Computed values

At the r2SCAN+rVV10 level, RbSiH (#11) shows a density-of-states mass m_d* for holes of 2.2 m₀, a hole effective density of states (Nv) at 300 K of 8.2e+19 cm^-3 and a VB1–VB2 splitting of 1.02 eV.

At the HSE06 level, MnCs2I2Br4 (#139) shows a computed minimum direct band gap of 0.94 eV.